Calculated properties

CoPd2Ni (space group P4/mmm), -1.5% biaxial strain in the (110) plane by DFT (PBE) → calculated bandgap energy 0.00 eV